| crystal | case | theory | remark | trap energy above the valence band of 1L WS2, +1/0 transition [eV] | trap energy above the valence band of 1L WS2, +1/-1 transition [eV] |
|---|---|---|---|---|---|
| interstitial hydrogen near the interface between amorphous HfO2 and monolayer WS2 | 0.4 Å deep on the ML WS2 side of interface 2, +1 charge state bonded to 1 O, -1 charge state bonded to 1 Hf | TASK | one site in one model; one charge is only metastable; the same calculation in HSE06 missed its lab check | 4.07 | 2.76 |